Simulation summary

Compound & System & Functional & Remark & Initial-state Ga 1s core-level binding energy shift relative to the Ga average in the defect-free film [eV] & Ga 1s BE shift (initial state only, same atom, defective minus pristine) [eV] \\
\hline
amorphous oxide with a metal composition of In:Ga:Zn = 5:1:6 & Ga atom (bonded to 5 O; 3.80 Å from the defect) at interstitial H (charge -1; as H on metal; nearest metals In at 2.1 Å, In at 2.2 Å, In at 2.2 Å, In at 2.9 Å and Zn at 2.9 Å) & r²SCAN & not checked against measurements; a learned potential made the glass; usually not the lowest form at this charge; without the cell's charged background, about 0.2 eV higher per unit of positive charge; with the core hole its sign may differ & -0.29 & -0.10 \\
amorphous In-Ga-Zn oxide (In:Ga:Zn = 3:1:1) & Ga atom (bonded to 4 O; 3.59 Å from the defect) at an O vacancy holding one H (charge +1; as H on metal; the missing O was bonded to 3 In; nearest metals In at 2.0 Å, In at 2.1 Å, In at 2.2 Å, In at 3.2 Å and Ga at 3.6 Å) & r²SCAN & not checked against measurements; a learned potential made the glass; without the cell's charged background, about 0.2 eV higher per unit of positive charge; with the core hole its sign may differ & 0.16 & 0.04 \\
glassy InGaZnO$_4$ & Ga atom (bonded to 6 O; 3.02 Å from the defect) at interstitial H (charge -1; as H on metal; nearest metals Ga at 1.6 Å, Ga at 2.6 Å, In at 2.7 Å, Zn at 2.9 Å and Ga at 3.0 Å) & r²SCAN & not checked against measurements; a learned potential made the glass; usually not the lowest form at this charge; without the cell's charged background, about 0.2 eV higher per unit of positive charge; with the core hole its sign may differ & 0.16 & 0.01 \\
amorphous oxide with a metal composition of In:Ga:Zn = 2:1:1 & Ga atom (bonded to 4 O; 2.73 Å from the defect) at interstitial H (charge +1; as a hydroxyl; nearest metals Ga at 2.3 Å, Zn at 2.5 Å, In at 2.7 Å, Ga at 2.7 Å and Zn at 2.8 Å) & r²SCAN & not checked against measurements; a learned potential made the glass; without the cell's charged background, about 0.2 eV higher per unit of positive charge; with the core hole its sign may differ & 0.10 & 0.23 \\